{"formula": "PtSnO4", "sg": "P2/m", "case": "(201) surface", "xc": "DFT (r2SCAN)", "remark": "may be polar", "surface energy [J m-2]": 1.5}
{"formula": "Bi3S4Cl", "sg": "P21/m", "case": "(100) surface", "xc": "DFT (r2SCAN)", "surface energy [J m-2]": 0.1}
{"formula": "Sn4Ti9O26", "sg": "#141", "case": "(001) surface", "xc": "DFT (r2SCAN)", "surface energy [J m-2]": 1.2}
{"formula": "CoFe5B2", "sg": "#59", "case": "(110) surface", "xc": "DFT (r2SCAN)", "surface energy [J m-2]": 2.5}
{"formula": "LuGd3Ge4O14", "sg": "#166", "case": "(10-17) surface", "xc": "DFT (r2SCAN)", "remark": "may be polar", "surface energy [J m-2]": 1.5}
{"formula": "Zn10Mg5Ca3", "sg": "#9", "case": "(110) surface", "xc": "DFT (r2SCAN)", "surface energy [J m-2]": 1.0}
{"formula": "Ta2InAsSe2", "sg": "#187", "case": "(0001) surface", "xc": "r2SCAN+rVV10", "surface energy [J m-2]": 0.4}
{"formula": "Mo2LiNaO2Br2F8", "sg": "#2", "case": "(001) surface", "xc": "r2SCAN+rVV10", "surface energy [J m-2]": 0.1}
{"formula": "Cu3TeSe2", "sg": "#44", "case": "(001) surface", "xc": "DFT (r2SCAN)", "surface energy [J m-2]": 0.3}
{"formula": "Ti3Al2MgO10", "sg": "#38", "case": "(201) surface", "xc": "DFT (r2SCAN)", "surface energy [J m-2]": 1.2}
{"formula": "Mn3VTa2", "sg": "#164", "case": "(12-32) surface, NM calculation", "xc": "DFT (r2SCAN)", "surface energy [J m-2]": 3.5}
{"formula": "Zr2CN", "sg": "C2/m", "case": "(101) surface", "xc": "DFT (r2SCAN)", "surface energy [J m-2]": 1.6}
{"formula": "NiV2O6", "sg": "P21/c", "case": "(100) surface", "xc": "DFT (r2SCAN)", "surface energy [J m-2]": 0.8}
{"formula": "Mg3ZnO8", "sg": "#148", "case": "(10-11) surface", "xc": "DFT (r2SCAN)", "surface energy [J m-2]": 1.0}
{"formula": "ZnSb2", "sg": "#122", "case": "(104) surface", "xc": "r2SCAN+rVV10", "surface energy [J m-2]": 0.5}
{"formula": "Ti4AlN3 MAX phase", "case": "(10-12) surface", "xc": "DFT (PBEsol)", "surface energy [J m-2]": 2.2}